Within r²SCAN ΔSCF on r²SCAN+rVV10 geometries, a surface W atom (bonded to 10 W, and to C of the adsorbate; level with the adsorbate-free surface's top heavy atom) beside intact adsorbed C2H4 on adsorbate-free W(110) (coverage 0.88 per nm²) (remark: its lab check passed, but had no case like this) is found to have a W 4f7/2 core-level binding energy (CLBE, Fermi-level reference, aligned to one measured peak) of 31.28 eV, a W 4f7/2 BE shift from the substrate signal of -0.12 eV, a W 4f7/2 BE shift from the substrate line (initial-state part only) of 0.02 eV and a final-state (screening) contribution to the W 4f7/2 binding energy shift from the substrate line of -0.14 eV.